Relaxed structures from a DFT study of the reaction B-N + CH3OH → B-OCH3 + H-N of one molecule with one B-N bond in amorphous SiBCN with 8% H (modelled as Si28B24N54C8H10)

They can include metastable forms, forms that only their symmetry keeps from distorting, and reference structures, such as a clean host or a free molecule. Many lattices were held, and may come from another functional. Learned potentials proposed many of the starting structures, and made any amorphous part.

A cell of the film with the gas or its products, at a minimum along the reaction's path (24 B, 9 C, 14 H, 54 N, 1 O and 28 Si atoms), relaxed in r2SCAN+rVV10:
130
Lattice="10.8446 0.0363 -0.2325 0.0377 11.1321 0.0623 -0.2344 0.0622 10.9848" pbc="T T T"
O 9.475 9.452 -0.139
B 2.419 0.33 -0.047
N 6.119 0.512 0.032
H 8.663 0.924 0.149
N 4.577 4.005 0.127
N 7.998 6.832 0.168
N 3.82 1.104 0.285
B 2.176 7.19 0.313
Si 3.314 2.837 0.436
N 8.301 1.792 0.533
C 7.336 4.052 0.548
N 3.608 7.629 0.529
H 9.602 9.932 0.697
H 0.187 7.729 0.762
B 5.804 4.524 0.879
N 1.154 7.984 0.967
C 1.693 11.041 1.209
B 6.207 8.996 1.301
Si 5.192 0.304 1.444
Si 7.267 6.673 1.687
N 5.742 5.684 1.763
N 5.043 9.76 1.759
Si 1.262 9.431 1.948
B 8.085 4.256 2.004
N 2.773 2.542 2.101
Si 3.925 8.435 2.108
Si 7.748 1.634 2.163
N 6.947 8.261 2.294
Si 1.987 1.02 2.524
N 8.616 0.242 2.554
N 6.054 1.166 2.617
N 8.231 5.6 2.569
N 8.365 3.122 2.895
N 2.642 9.135 2.937
H 2.688 5.248 2.991
H 8.092 10.597 2.959
N -0.006 9.657 3.1
Si 10.162 0.115 3.24
Si 4.904 5.701 3.264
N 0.468 1.393 3.368
N 3.503 4.771 3.372
N 4.441 7.332 3.375
Si 3.297 3.121 3.652
B 6.659 8.303 3.727
Si 5.305 0.895 4.202
Si 7.663 5.742 4.171
B 2.733 9.856 4.209
C 3.422 0.171 4.296
N 6.057 5.067 4.449
B 0.651 2.298 4.481
N 4.716 2.547 4.516
N 7.353 7.37 4.54
N 5.65 9.026 4.529
Si 8.765 3.3 4.62
B 4.6 8.057 4.641
N 2.029 2.674 4.785
Si 0.009 9.226 4.826
N 8.914 4.998 5.027
H 10.372 6.979 4.957
C 9.947 10.852 5.05
N 10.386 2.687 5.248
N 10.027 7.902 5.205
C 1.749 9.073 5.338
N 6.635 11.118 5.282
N 7.305 2.8 5.365
Si 5.785 3.632 5.372
H 6.926 7.377 5.467
B 6.033 9.837 5.641
H 2.591 4.056 5.732
Si 2.698 1.324 5.773
Si 8.345 10.831 5.846
N 3.899 7.865 5.864
H 7.393 2.115 6.1
B 2.45 7.838 6.052
B 9.029 7.947 6.214
N 1.333 0.363 6.321
Si 10.5 0.969 6.347
N 2.858 4.878 6.279
B 8.917 5.312 6.431
B 1.956 10.151 6.419
N 8.403 9.225 6.597
N 8.7 6.66 6.934
N 8.778 0.902 6.972
Si 10.661 3.537 7.031
N 5.062 3.802 6.989
B 1.808 5.561 6.997
N 5.839 9.377 7.052
N 2.083 6.986 7.241
N 9.083 4.111 7.262
B 3.864 4.622 7.272
Si 4.289 8.765 7.31
N 3.06 9.972 7.318
C 3.349 1.789 7.522
B 4.847 2.432 7.492
H 5.641 0.6 7.561
N 5.987 1.554 7.652
N 0.86 4.77 7.82
Si 7.362 9.287 7.915
N 0.244 2.049 7.955
Si 7.633 1.288 8.228
Si 3.219 0.104 8.342
B 8.139 6.639 8.258
B 3.155 6.754 8.254
B 8.316 4.033 8.478
C 3.454 5.244 8.729
N 4.017 7.828 8.709
Si 1.761 1.998 8.762
N 7.923 5.351 8.926
N 7.673 7.886 8.874
H 9.813 9.582 8.885
N 7.428 10.739 8.901
N 7.957 2.781 9.191
N 4.593 10.898 9.343
Si 1.811 4.805 9.374
N 1.968 0.438 9.491
C 10.126 10.023 9.833
H 10.08 11.115 9.755
B 4.392 5.025 9.967
Si 6.142 10.442 9.966
N 1.933 3.187 10.07
N 5.442 6.014 10.103
B 4.615 0.695 10.343
Si 4.685 7.604 10.285
B 7.347 7.959 10.282
H 0.312 9.692 10.26
Si 7.09 5.54 10.369
N 1.421 6.066 10.538
B 7.669 2.885 10.66
H 0.414 6.041 10.718
C 6.112 8.793 10.74

A cell of the film with the gas or its products, at a minimum along the reaction's path (24 B, 9 C, 14 H, 54 N, 1 O and 28 Si atoms), relaxed in r2SCAN+rVV10:
130
Lattice="10.8446 0.0363 -0.2325 0.0377 11.1321 0.0623 -0.2344 0.0622 10.9848" pbc="T T T"
O 8.725 9.259 -0.037
H 10.487 10.267 -0.007
N 6.266 0.453 0.07
H 8.715 0.995 0.139
N 4.574 4.102 0.133
N 8.085 6.854 0.198
N 4.097 1.29 0.375
Si 3.387 2.844 0.44
B 2.206 7.166 0.371
N 8.337 1.856 0.524
C 7.343 4.098 0.547
N 3.615 7.655 0.541
B 5.815 4.575 0.878
H 0.235 7.519 1.052
N 1.178 7.903 1.095
C 1.631 11.003 1.211
B 6.206 9.024 1.28
Si 5.255 0.371 1.443
Si 7.312 6.708 1.69
N 5.768 5.737 1.759
N 5.06 9.806 1.757
B 8.101 4.276 2.006
Si 1.26 9.383 2.018
N 2.749 2.575 2.093
Si 3.95 8.489 2.112
Si 7.792 1.647 2.156
N 6.955 8.297 2.288
H 8.327 10.498 2.322
N 8.681 0.269 2.526
Si 1.984 1.053 2.477
N 6.117 1.191 2.648
N 8.245 5.613 2.584
N 8.401 3.135 2.895
H 2.715 5.249 2.936
N 2.673 9.192 2.961
N -0.007 9.641 3.138
Si 10.183 0.119 3.24
Si 4.915 5.736 3.25
N 3.524 4.787 3.349
N 0.497 1.397 3.377
N 4.436 7.362 3.378
Si 3.306 3.138 3.642
B 6.676 8.339 3.716
Si 5.339 0.924 4.204
Si 7.666 5.768 4.171
B 2.757 9.91 4.229
C 3.456 0.204 4.315
N 6.06 5.101 4.448
B 0.675 2.312 4.484
N 4.725 2.571 4.52
N 7.37 7.402 4.539
N 5.658 9.042 4.534
Si 8.779 3.319 4.613
B 4.603 8.077 4.646
N 2.047 2.703 4.793
Si 0.025 9.26 4.862
N 8.92 5.019 5.025
H 10.392 7.003 4.964
C 9.972 10.892 5.063
N 10.052 7.923 5.226
N 10.402 2.712 5.251
N 6.633 11.136 5.319
N 7.314 2.834 5.363
Si 5.789 3.664 5.366
H 6.911 7.4 5.45
C 1.766 9.122 5.364
B 6.046 9.843 5.644
H 2.593 4.106 5.719
Si 2.722 1.362 5.782
Si 8.355 10.876 5.826
N 3.898 7.886 5.872
H 7.394 2.146 6.097
B 2.45 7.873 6.061
B 9.019 7.972 6.189
N 1.357 0.407 6.338
Si 10.514 1.005 6.349
N 2.854 4.921 6.28
B 8.915 5.326 6.419
B 1.987 10.203 6.439
N 8.416 9.26 6.577
N 8.679 6.681 6.917
N 8.786 0.939 6.969
Si 10.668 3.569 7.038
N 5.061 3.846 6.982
B 1.806 5.596 7.009
N 5.856 9.331 7.06
N 2.065 7.025 7.249
N 9.088 4.145 7.266
B 3.866 4.669 7.267
Si 4.285 8.775 7.323
N 3.107 10.028 7.329
B 4.85 2.486 7.505
H 5.637 0.654 7.592
C 3.355 1.829 7.559
N 5.988 1.608 7.65
N 0.868 4.795 7.838
Si 7.364 9.366 7.875
N 0.246 2.082 7.966
Si 7.632 1.333 8.217
B 8.152 6.626 8.235
B 3.137 6.789 8.266
Si 3.277 0.139 8.375
B 8.304 4.063 8.471
Si 1.772 2.047 8.747
C 3.461 5.283 8.726
N 3.99 7.863 8.726
N 7.901 5.392 8.917
N 7.952 7.998 8.904
H 8.946 8.298 8.883
N 7.414 10.778 8.856
N 7.953 2.824 9.184
Si 1.839 4.814 9.392
H 9.545 10.215 9.378
N 4.638 10.976 9.387
N 1.924 0.437 9.455
B 4.41 5.082 9.964
Si 6.177 10.418 9.989
N 1.971 3.19 10.072
N 5.472 6.066 10.065
H 10.347 8.789 10.113
Si 4.705 7.629 10.288
C 9.703 9.658 10.316
B 4.751 0.775 10.398
Si 7.108 5.621 10.392
B 7.625 8.226 10.488
N 1.446 6.057 10.576
B 7.675 2.936 10.66
C 6.108 8.763 10.717
B 1.747 0.195 10.792
H 0.444 6.005 10.78

A cell of the film after the reaction (24 B, 9 C, 14 H, 54 N, 1 O and 28 Si atoms), relaxed in r2SCAN+rVV10:
130
Lattice="10.8446 0.0363 -0.2325 0.0377 11.1321 0.0623 -0.2344 0.0622 10.9848" pbc="T T T"
N 6.25 0.484 0.182
N 4.566 4.104 0.228
H 8.755 0.964 0.302
N 8.066 6.81 0.286
N 4.07 1.293 0.508
Si 3.375 2.851 0.501
B 2.199 7.206 0.471
N 3.609 7.699 0.65
N 8.38 1.834 0.674
C 7.327 4.06 0.668
B 5.802 4.561 0.993
H 0.216 7.611 1.078
N 1.171 7.952 1.189
C 1.33 11.052 1.179
B 6.231 9.036 1.425
Si 5.246 0.393 1.571
Si 7.308 6.697 1.787
N 5.755 5.735 1.861
N 5.09 9.823 1.892
N 2.607 2.619 2.122
B 8.085 4.269 2.126
Si 1.215 9.431 2.117
Si 1.569 1.264 2.24
Si 3.938 8.54 2.227
Si 7.768 1.652 2.29
N 6.976 8.279 2.41
N 8.596 0.252 2.708
N 8.232 5.608 2.693
N 6.098 1.218 2.771
H 2.721 5.185 2.92
H 8.069 10.555 2.933
N 8.378 3.14 3.019
N 2.676 9.354 2.997
Si 4.883 5.742 3.345
N -0.03 9.64 3.259
Si 10.118 0.089 3.375
N 0.352 1.448 3.429
N 3.511 4.743 3.389
N 4.383 7.375 3.478
Si 3.265 3.092 3.714
B 6.714 8.325 3.838
Si 5.344 0.919 4.348
Si 7.656 5.76 4.283
B 2.811 9.984 4.343
C 3.626 0.129 4.624
B 0.64 2.306 4.589
N 4.697 2.582 4.604
N 6.033 5.116 4.55
N 5.693 9.031 4.625
Si 8.755 3.31 4.735
N 7.403 7.393 4.662
B 4.618 8.089 4.743
N 2.028 2.635 4.865
Si 0.053 9.25 4.98
N 8.9 5.005 5.146
H 10.437 7.001 5.126
C 9.99 10.867 5.196
N 10.393 2.715 5.355
N 10.086 7.921 5.371
C 1.798 9.122 5.442
N 6.702 11.133 5.389
N 7.284 2.829 5.474
Si 5.763 3.669 5.452
H 6.954 7.41 5.577
B 6.034 9.879 5.718
H 2.604 4.081 5.815
Si 2.762 1.315 5.878
N 3.927 7.894 5.975
Si 8.375 10.85 5.958
B 2.481 7.878 6.148
H 7.335 2.152 6.221
B 9.055 7.962 6.338
N 1.367 0.396 6.432
N 2.865 4.903 6.366
Si 10.531 0.988 6.47
B 8.938 5.312 6.54
B 1.983 10.183 6.546
N 8.409 9.229 6.709
N 8.81 0.916 7.096
Si 10.676 3.568 7.126
N 5.065 3.83 7.086
B 1.827 5.596 7.096
N 8.746 6.663 7.052
N 5.808 9.446 7.134
N 2.11 7.021 7.342
N 9.095 4.117 7.378
B 3.872 4.651 7.364
Si 4.283 8.8 7.42
N 3.042 9.981 7.497
B 4.867 2.466 7.61
H 5.654 0.63 7.674
C 3.37 1.817 7.664
N 6.004 1.584 7.759
N 0.876 4.805 7.921
N 0.267 2.089 8.05
Si 7.314 9.347 7.966
Si 7.649 1.296 8.34
B 8.105 6.582 8.311
B 3.183 6.79 8.356
Si 3.272 0.127 8.481
B 8.319 4.021 8.59
Si 1.798 2.072 8.806
C 3.47 5.283 8.82
N 4.06 7.854 8.824
H 6.442 7.439 8.887
N 7.41 7.808 8.871
H 9.611 9.502 8.871
N 7.888 5.341 9.019
N 7.418 10.745 8.981
N 7.972 2.781 9.312
N 1.892 0.452 9.51
Si 1.835 4.841 9.481
N 4.614 10.963 9.523
H 10.113 7.963 9.626
C 9.805 9.003 9.832
N 1.966 3.203 10.146
B 4.407 5.089 10.063
Si 6.172 10.433 10.112
N 5.468 6.072 10.183
H 10.648 9.52 10.286
Si 4.704 7.653 10.435
B 4.723 0.775 10.525
Si 7.101 5.567 10.5
B 7.609 8.16 10.535
N 1.451 6.083 10.679
O 8.7 9.083 10.705
B 1.543 0.183 10.781
B 7.691 2.895 10.791
H 0.45 6.029 10.886
C 6.144 8.788 10.877

A cell of the film with the gas or its products, at a minimum along the reaction's path (24 B, 9 C, 14 H, 54 N, 1 O and 28 Si atoms), relaxed in r2SCAN+rVV10:
130
Lattice="10.8707 -0.2289 -0.0519 -0.2231 10.5665 0.1916 -0.0563 0.1841 11.2328" pbc="T T T"
H 7.092 0.311 0.161
H 8.849 4.421 0.16
C 0.391 7.148 0.227
N 10.771 0.169 0.433
Si 4.942 7.267 0.53
N 2.193 1.208 0.707
N 3.244 4.493 0.712
H 2.476 3.843 0.819
Si 8.437 2.287 0.884
N 9.156 3.834 0.939
B 9.541 -0.183 1.077
B 0.808 1.384 1.057
N 6.637 7.526 1.068
N 8.659 9.057 1.147
Si 5.634 3.163 1.614
O 0.203 6.947 1.623
N 3.817 6.992 1.73
N 8.956 0.903 1.797
N 6.923 2.114 1.755
H 10.131 6.553 1.782
N 4.132 10.31 1.789
Si 3.225 1.006 2.057
N 0.545 2.298 2.117
Si 3.872 5.295 2.134
B 9.258 4.426 2.259
Si 7.034 6.128 2.301
Si 7.525 8.613 2.416
C 5.738 4.785 2.55
N 4.285 2.357 2.589
N 8.646 5.657 2.617
Si 7.583 0.99 2.844
H 0.966 7.867 3.01
N 6.706 9.969 2.984
B 0.432 3.341 3.109
B 0.593 1.277 3.21
Si 5.005 9.832 3.216
N 9.991 3.706 3.275
Si 3.175 7.35 3.27
C 2.012 0.682 3.505
N 2.784 5.58 3.461
N 1.769 8.237 3.547
C 7.317 7.358 3.708
N 4.514 8.342 3.885
N 10.441 1.071 4.163
B 8.468 6.267 4.195
N 5.155 0.394 4.285
N 7.86 1.938 4.28
Si 4.705 2.006 4.283
B 2.273 2.044 4.401
Si 9.459 2.534 4.386
C 1.439 3.34 4.372
B 2.449 4.574 4.527
Si 6.182 4.67 4.513
Si 1.544 9.581 4.553
Si 5.801 7.569 4.719
N 9.7 6.792 4.936
N 5.187 6.003 4.979
H 10.4 6.048 4.984
N 7.785 5.15 5.057
N -0.078 9.659 5.215
B 0.069 0.498 5.344
N 3.35 1.954 5.376
C 5.722 3.061 5.373
H 5.007 10.495 5.386
B 7.054 2.183 5.495
N 3.226 4.675 5.714
B 0.616 2.733 5.764
B 3.998 5.924 5.755
N 10.126 2.998 5.924
Si 10.136 8.078 5.992
N 2.496 9.555 5.998
N 6.053 8.236 6.341
Si 2.798 0.635 6.362
C 0.938 1.291 6.478
B 7.907 5.304 6.531
Si 4.257 3.628 6.592
N 7.712 1.612 6.666
B 7.448 7.865 6.687
C 3.656 6.939 6.846
N 8.615 8.725 6.786
N 0.639 7.738 7.034
Si 2.347 8.185 7.095
Si 9.055 2.701 7.196
B 4.995 7.678 7.159
N 7.602 6.543 7.29
N 8.084 4.124 7.397
N 5.18 4.849 7.54
H 0.472 6.836 7.486
N 3.898 0.397 7.679
B 7.166 1.305 7.961
N 3.502 2.949 8.034
Si 0.306 0.918 8.231
Si 6.571 4.144 8.245
B 4.241 5.904 8.171
Si 8.546 9.421 8.396
Si 4.516 1.692 8.634
N 9.889 1.895 8.568
N 5.147 7.316 8.633
N 7.96 0.316 8.698
C 6.235 2.325 8.719
N 2.899 8.775 8.709
N 10.157 9.77 8.778
B 2.707 10.235 8.769
Si 6.931 6.827 8.886
H -0.069 9.214 8.905
B 2.898 3.856 9.009
N 1.784 0.474 9.14
N 3.342 5.224 9.296
B 4.115 8.279 9.343
B 8.729 1.402 9.375
N 6.917 5.262 9.602
N 7.743 8.243 9.555
N 1.999 3.144 9.879
N 4.139 1.057 10.228
B 6.675 2.598 10.202
Si 2.459 1.527 10.304
N 8.035 2.144 10.462
H 1.469 3.685 10.553
B 5.95 4.943 10.623
B 3.684 5.27 10.711
N 4.395 8.704 10.699
H 0.256 6.385 10.904
N 4.98 5.939 11.036
H 10.472 7.816 11.004
N 5.872 3.564 11.078
Si 7.381 8.88 11.147
H 1.343 7.733 11.316
N 6.317 10.241 11.255
Si 4.619 10.329 11.348
H 0.065 10.453 11.311

A cell of the film with the gas or its products, at a minimum along the reaction's path (24 B, 9 C, 14 H, 54 N, 1 O and 28 Si atoms), relaxed in r2SCAN+rVV10:
130
Lattice="10.8707 -0.2289 -0.0519 -0.2231 10.5665 0.1916 -0.0563 0.1841 11.2328" pbc="T T T"
H 7.089 0.302 0.185
H 8.851 4.424 0.182
H 0.163 10.149 0.221
N 10.796 0.103 0.5
H 10.386 6.857 0.52
H 1.184 6.453 0.573
Si 4.931 7.259 0.557
N 2.194 1.212 0.732
N 3.242 4.471 0.731
H 2.502 3.787 0.829
Si 8.431 2.287 0.899
N 9.151 3.834 0.961
B 0.808 1.352 1.09
N 6.623 7.518 1.094
N 8.651 9.041 1.183
B 9.321 10.361 1.305
Si 5.625 3.157 1.635
N 3.792 6.977 1.746
N 8.946 0.896 1.805
N 6.914 2.109 1.77
N 4.125 10.301 1.811
Si 3.219 0.996 2.081
N 0.535 2.273 2.143
Si 3.863 5.277 2.153
B 9.254 4.431 2.284
Si 7.031 6.119 2.324
Si 7.515 8.604 2.446
N 4.276 2.347 2.614
C 5.724 4.779 2.572
N 8.629 5.64 2.659
Si 7.577 0.986 2.857
N 6.697 9.964 3.01
B 0.428 3.318 3.13
B 0.579 1.253 3.235
Si 4.996 9.827 3.237
N 9.996 3.7 3.292
Si 3.154 7.33 3.289
H 0.85 7.696 3.403
C 2.003 0.657 3.529
N 2.749 5.56 3.47
N 1.724 8.184 3.61
C 7.3 7.352 3.733
N 4.485 8.337 3.898
N 10.425 1.053 4.187
B 8.456 6.257 4.211
N 5.141 0.383 4.311
N 7.85 1.941 4.292
Si 4.695 1.996 4.308
B 2.264 2.021 4.428
Si 9.452 2.53 4.401
C 1.431 3.316 4.395
B 2.431 4.554 4.547
Si 6.166 4.667 4.532
Si 1.531 9.569 4.593
Si 5.779 7.564 4.735
N 5.159 5.998 4.991
N 9.692 6.783 4.961
N 7.765 5.149 5.085
H 10.345 6.004 5.081
N -0.091 9.643 5.247
B 0.052 0.485 5.372
N 3.34 1.939 5.404
C 5.707 3.058 5.39
H 4.989 10.483 5.411
B 7.044 2.184 5.508
N 3.208 4.668 5.733
B 0.602 2.719 5.787
B 3.979 5.918 5.778
N 10.115 2.993 5.941
Si 10.12 8.067 6.034
N 2.482 9.547 6.037
Si 2.783 0.629 6.397
N 6.034 8.229 6.356
C 0.922 1.28 6.504
Si 4.245 3.621 6.611
B 7.887 5.304 6.556
N 7.698 1.616 6.678
B 7.433 7.867 6.707
N 8.598 8.728 6.814
C 3.641 6.932 6.874
N 0.631 7.707 7.046
Si 2.325 8.172 7.123
Si 9.041 2.701 7.214
B 4.982 7.672 7.18
N 7.588 6.545 7.313
N 8.072 4.125 7.421
H 0.463 6.807 7.502
N 5.165 4.847 7.558
N 3.892 0.381 7.708
B 7.148 1.306 7.972
N 3.491 2.94 8.053
B 4.225 5.896 8.189
Si 0.287 0.902 8.26
Si 6.559 4.143 8.266
Si 8.537 9.419 8.43
N 9.87 1.896 8.581
N 7.932 0.315 8.706
Si 4.507 1.685 8.658
C 6.222 2.327 8.736
N 5.141 7.324 8.655
N 2.874 8.76 8.755
N 10.135 9.775 8.814
B 2.695 10.232 8.796
Si 6.927 6.828 8.911
B 2.885 3.846 9.029
N 1.777 0.474 9.158
N 3.33 5.217 9.317
H -0.154 9.301 9.335
B 8.711 1.396 9.386
B 4.121 8.274 9.368
N 6.903 5.262 9.621
N 7.738 8.239 9.587
N 1.987 3.136 9.899
B 6.666 2.595 10.221
H 1.576 8.313 10.173
N 4.131 1.051 10.251
Si 2.448 1.519 10.327
H 0.099 6.445 10.354
N 8.024 2.14 10.478
H 1.455 3.679 10.571
B 5.941 4.94 10.645
B 3.679 5.256 10.731
O 0.773 8.397 10.731
N 4.387 8.697 10.725
N 5.863 3.561 11.098
N 4.967 5.934 11.058
C 0.351 7.112 11.192
Si 7.38 8.869 11.18
N 6.313 10.231 11.28
Si 4.615 10.325 11.372

A cell of the film after the reaction (24 B, 9 C, 14 H, 54 N, 1 O and 28 Si atoms), relaxed in r2SCAN+rVV10:
130
Lattice="10.8707 -0.2289 -0.0519 -0.2231 10.5665 0.1916 -0.0563 0.1841 11.2328" pbc="T T T"
H 7.077 0.243 0.027
N 10.512 0.476 -0.004
H 8.859 4.334 0.098
Si 4.944 7.174 0.487
N 2.104 1.083 0.591
N 3.246 4.383 0.594
H 0.319 9.116 0.595
H 2.49 3.717 0.683
B 0.699 1.385 0.817
Si 8.435 2.191 0.806
N 9.169 3.736 0.866
N 6.652 7.444 0.982
N 8.651 9.03 1.006
B 9.439 10.344 1.27
Si 5.606 3.071 1.509
N 6.883 2.023 1.653
N 3.81 6.874 1.693
C 0.479 9.038 1.669
N 4.095 10.211 1.699
N 8.942 0.862 1.768
H 1.536 9.142 1.878
Si 3.168 0.904 1.959
Si 3.868 5.157 2.024
H 0.087 8.084 2.013
N 0.533 2.034 2.073
B 9.292 4.317 2.187
Si 7.071 6.027 2.212
Si 7.558 8.527 2.289
O 10.594 9.862 2.297
N 4.237 2.266 2.487
C 5.744 4.689 2.452
N 8.665 5.525 2.576
Si 7.531 0.912 2.742
B 0.551 0.749 2.919
N 6.706 9.865 2.869
B 0.451 3.092 3.024
Si 5.006 9.738 3.108
N 10.051 3.563 3.175
N 2.764 5.362 3.344
Si 3.243 7.143 3.289
C 2.036 0.471 3.45
C 7.354 7.274 3.615
H 0.968 7.344 3.752
N 4.533 8.258 3.803
H 9.613 0.09 3.874
N 1.832 7.88 3.857
N 10.331 0.774 4.115
B 8.487 6.163 4.108
N 5.215 0.322 4.162
N 7.855 1.848 4.196
Si 4.697 1.913 4.18
B 2.269 1.808 4.323
Si 9.459 2.43 4.291
C 1.428 3.1 4.294
B 2.445 4.375 4.423
Si 6.173 4.579 4.412
Si 5.828 7.483 4.626
Si 1.637 9.404 4.599
N 5.151 5.919 4.855
N 9.736 6.66 4.883
N 7.767 5.068 4.983
H 10.34 5.848 5.045
B 0.143 0.338 5.338
N 3.368 1.801 5.29
C 5.717 2.967 5.276
N 0.006 9.498 5.256
H 5.13 10.438 5.263
B 7.053 2.091 5.415
N 3.215 4.546 5.617
B 0.646 2.618 5.691
B 3.979 5.811 5.666
N 10.144 2.854 5.823
Si 10.158 7.927 5.985
N 2.555 9.453 6.035
Si 2.862 0.54 6.343
N 6.066 8.118 6.261
C 0.985 1.192 6.398
Si 4.278 3.528 6.505
B 7.904 5.206 6.454
N 7.714 1.508 6.584
B 7.461 7.76 6.614
N 8.627 8.621 6.714
C 3.668 6.816 6.779
N 0.654 7.588 7.032
Si 9.067 2.588 7.108
B 5.007 7.566 7.083
Si 2.365 8.056 7.08
N 7.621 6.442 7.221
N 8.105 4.022 7.309
N 5.202 4.753 7.438
H 0.509 6.688 7.496
N 3.954 0.284 7.657
B 7.192 1.208 7.898
N 3.524 2.842 7.942
Si 0.319 0.82 8.141
B 4.258 5.8 8.08
Si 6.591 4.047 8.162
Si 8.557 9.332 8.326
N 9.916 1.809 8.468
N 8.001 0.238 8.642
Si 4.544 1.604 8.583
C 6.253 2.235 8.636
N 5.162 7.222 8.561
N 2.911 8.657 8.671
N 10.179 9.667 8.678
B 2.73 10.118 8.708
Si 6.943 6.739 8.813
H -0.049 9.108 8.798
B 2.913 3.754 8.909
N 1.8 0.37 9.038
N 3.363 5.119 9.196
B 8.785 1.32 9.347
B 4.132 8.168 9.293
N 6.917 5.172 9.517
N 7.743 8.163 9.464
N 2.002 3.047 9.769
B 6.683 2.525 10.116
N 4.135 0.997 10.179
Si 2.451 1.43 10.207
N 8.031 2.086 10.382
H 1.442 3.593 10.414
B 5.949 4.86 10.54
H -0.036 0.238 10.592
B 3.696 5.176 10.609
N 4.389 8.601 10.65
N 5.857 3.483 10.981
N 4.977 5.857 10.96
Si 7.385 8.831 11.046
N 6.293 10.169 11.141
Si 4.605 10.241 11.269

A cell of the film with the gas or its products, at a minimum along the reaction's path (24 B, 9 C, 14 H, 54 N, 1 O and 28 Si atoms), relaxed in r2SCAN+rVV10:
130
Lattice="10.8707 -0.2289 -0.0519 -0.2231 10.5665 0.1916 -0.0563 0.1841 11.2328" pbc="T T T"
H 7.156 0.181 -0.001
N 10.831 0.046 0.272
Si 5.008 7.128 0.4
N 2.26 1.074 0.546
N 3.331 4.343 0.581
Si 8.505 2.172 0.74
H 2.588 3.663 0.674
N 9.214 3.722 0.799
B 0.874 1.257 0.896
N 6.704 7.396 0.92
N 8.729 8.928 0.993
B 9.38 10.257 1.112
Si 5.695 3.032 1.466
N 9.016 0.774 1.64
N 6.983 1.982 1.599
N 3.877 6.841 1.595
N 4.192 10.17 1.63
Si 3.291 0.87 1.895
N 0.621 2.165 1.96
Si 3.931 5.143 2.02
B 9.323 4.316 2.123
Si 7.102 5.992 2.157
Si 7.591 8.475 2.257
N 4.347 2.219 2.435
C 5.801 4.647 2.413
N 8.702 5.527 2.497
Si 7.633 0.846 2.678
N 6.759 9.828 2.81
B 0.665 1.127 3.035
B 0.496 3.197 2.968
N 10.055 3.563 3.122
Si 3.218 7.193 3.13
Si 5.061 9.696 3.058
H 0.911 7.559 3.228
C 2.081 0.523 3.329
N 2.808 5.441 3.326
N 1.785 8.044 3.443
C 7.36 7.238 3.553
N 4.544 8.217 3.738
N 10.507 0.916 3.978
B 8.511 6.159 4.045
N 5.235 0.261 4.124
N 7.917 1.769 4.12
Si 4.77 1.871 4.132
B 2.341 1.885 4.233
Si 9.511 2.367 4.201
C 1.502 3.166 4.228
B 2.457 4.445 4.438
Si 6.251 4.536 4.367
Si 1.607 9.446 4.397
Si 5.849 7.449 4.561
N 5.257 5.88 4.821
N 9.724 6.707 4.802
N 7.845 5.032 4.918
H 10.318 5.889 4.979
N -0.021 9.524 5.026
B 0.129 0.359 5.166
N 3.414 1.792 5.208
C 5.805 2.912 5.223
H 5.077 10.363 5.225
B 7.119 2.021 5.336
N 3.383 4.484 5.527
B 0.66 2.56 5.592
B 4.075 5.769 5.596
N 10.148 2.781 5.739
O 0.951 5.374 5.718
Si 10.148 8.004 5.843
N 2.574 9.426 5.832
H 1.058 6.342 5.854
Si 2.863 0.503 6.207
N 6.103 8.096 6.194
C 0.993 1.129 6.318
Si 4.381 3.49 6.448
B 7.968 5.173 6.383
N 7.759 1.453 6.515
B 7.501 7.74 6.543
C 3.7 6.79 6.695
N 8.654 8.627 6.653
N 0.675 7.751 6.944
Si 9.101 2.54 7.023
H 1.38 3.818 7.003
C 0.996 4.846 7.036
B 5.048 7.531 7.008
Si 2.435 8.098 6.959
N 7.679 6.419 7.148
N 8.158 3.985 7.243
N 5.277 4.722 7.392
N 3.966 0.264 7.521
H -0.003 4.833 7.492
H 1.691 5.411 7.658
H 0.419 7.078 7.671
B 7.225 1.168 7.82
N 3.597 2.815 7.882
B 4.332 5.762 8.038
Si 0.361 0.777 8.075
Si 6.659 4.01 8.108
Si 8.597 9.299 8.271
N 9.952 1.763 8.405
Si 4.596 1.55 8.481
N 5.209 7.173 8.483
N 8.02 0.192 8.565
C 6.308 2.194 8.578
N 2.977 8.651 8.567
B 2.781 10.116 8.624
Si 7.002 6.694 8.741
N 10.204 9.647 8.668
H -0.017 9.105 8.848
B 3.01 3.711 8.873
N 1.846 0.344 8.979
B 8.799 1.28 9.23
N 3.456 5.073 9.169
B 4.187 8.138 9.204
N 7.801 8.113 9.409
N 6.999 5.132 9.46
N 2.09 3.01 9.726
N 4.202 0.903 10.065
Si 2.527 1.387 10.146
B 6.748 2.468 10.06
N 8.11 2.026 10.316
H 1.571 3.556 10.404
B 6.033 4.813 10.483
B 3.782 5.125 10.586
N 4.462 8.557 10.559
N 5.941 3.433 10.93
N 5.066 5.806 10.903
Si 7.449 8.746 11.002
N 6.383 10.107 11.098
Si 4.687 10.186 11.196
H 0.12 10.328 11.15
H 8.862 4.494 11.25
